First-principles data

the aqueous cleavage of the Ge-Ge bond of GeH2-Ge on an edge of a ten-atom cage cut from germanium and capped with H, as on a (100) face (a cluster model of germanium) by HF (direct reaction in 1 M etchant without forming an adduct, 3 extra explicit solvent waters) was studied in ωB97M-V/SMD//B3LYP-D4 (remark: this method missed its lab check; ωB97M-V's barriers for Ge and SiGe are far above those from measured etch rates), where its Gibbs energy barrier at 25 °C (largest rise from the reactants or any minimum reached first) equals 163.4 kJ/mol, its log10 of the Eyring rate per bond in s⁻¹ (25 °C, 1 mol/L of etchant) equals -15.8 and its log10 of the second-order Eyring rate constant per bond in L mol⁻¹ s⁻¹ (25 °C, dilute limit) equals -15.8.